Calculated properties

## glassy Ga₂O₃, O vacancy holding one H (charge 0; as H on metal; the missing O was bonded to 3 Ga; nearest metals Ga at 1.9 Å, Ga at 2.2 Å, Ga at 2.3 Å, Ga at 3.0 Å and Ga at 3.5 Å)
LAK on r2SCAN geometries results
remark: not checked against measurements; a learned potential made the glass; this form is never the stable one in HSE06
root-mean-square width of the entire electron spin resonance spectrum arising from indium, gallium and hydrogen hyperfine interactions: 179.8 mT
standard deviation of the full EPR spectrum due to In, Ga and H hyperfine splittings excluding the largest-contributing nucleus: 7.6 mT
spin participation ratio (as a fraction of a cell of about 180 atoms): 0.020

## a-InGaZnO (In:Ga:Zn = 1:4:1), O vacancy holding one H (charge 0; with one electron trapped on metals)
DFT-r2SCAN results
remark: not checked against measurements; a learned potential made the glass; such forms are almost never the stable ones; most sites may ionize in a larger cell; some sites aren't minima in HSE06; some sites have a separate and much higher structure than the next lower charge's
rms width of the whole ESR spectrum from In, Ga and H hyperfine splittings (mean of 21 sites): 208.6 mT
square root of the second central moment of the full In, Ga and H EPR hyperfine pattern, minimum over 21 sites: 49.1 mT
standard deviation σ of the entire electron paramagnetic resonance spectrum due to indium, gallium and hydrogen hyperfine splittings, largest of 21 sites: 745.5 mT
1σ spread of ΔB_rms for the full ESR pattern from In, Ga and H hyperfine splittings (21 sites): 211.2 mT

## amorphous In-Ga-Zn oxide (In:Ga:Zn = 1:2:1), O vacancy with one H 3.4 Å away (charge 0; as H on metal; the missing O was bonded to 1 In, 2 Ga and 1 Zn; the metals nearest to the vacant site are In at 1.8 Å, Zn at 2.0 Å, Ga at 2.5 Å, Ga at 3.2 Å and Ga at 3.3 Å)
DFT-r2SCAN results
remark: not checked against measurements; a learned potential made the glass; this form is never the stable one in HSE06
root-mean-square width of the entire electron spin resonance spectrum arising from indium, gallium and hydrogen hyperfine interactions: 516.8 mT
standard deviation of the full EPR spectrum due to In, Ga and H hyperfine splittings excluding the largest-contributing nucleus: 6.6 mT
spin participation ratio (as a fraction of a cell of about 170 atoms): 0.030